First-principles data

According to PBE+D3(BJ), LiH4BiO4 (P2/m, No. 10) has an average of the 2 shortest interatomic distances from the Li site of 2.112 Å.
At the DFT-PBEsol level, In3Li5O4 (Cm, No. 8) shows an average of the 2 shortest interatomic distances from the Li site of 1.865 Å.